GGA-PBEsol gives trigonal Cr1 F6 Rb1 Zn1 (P312) (remark: without LO-TO splitting) a highest optical phonon frequency at Γ of 527 cm⁻¹.